DFT results

HSE06 + SOC gives wide sample 2 of the a-Ti0.50(Si,Ge)0.50/Si0.5Ge0.5 contact stack with Se in place of Si in the film (site 19, coordination shell of 7 Ti, 1 Ge and 1 Si) a segregation energy from the bulk of -1.93 eV and a shift of the electron barrier of -0.0104 eV.
r²SCAN (VASP, relaxed) predicts that the Sn_Si defect at film site 8 of Si/a-Ti0.62Si0.38 interface sample 2 (coordination environment: 8 Ti, 1 Si) has a segregation energy from the bulk of 0.785 eV, a shift of the electron barrier of 0.0411 eV and a volume added by the dopant of 4.58 Å³.